Simulation summary

Crystal & System & Theory & Remark & ¹⁷O C_Q [MHz] & Quadrupole asymmetry parameter η \\
\hline
amorphous In-Ga-Zn oxide (In:Ga:Zn = 1:3:2) & O atom (bonded to 1 In, 1 Ga and 1 Zn; 3.16 Å from the defect) at interstitial H (charge -1; as H on metal; nearest metals Ga at 1.6 Å, Ga at 2.5 Å, Zn at 2.8 Å, Zn at 2.9 Å and Zn at 3.4 Å) & r2SCAN meta-GGA & such values missed their lab check; a learned potential made the glass; usually not the lowest form at this charge; includes a lasting rearrangement of the glass & 5.76 & 0.34 \\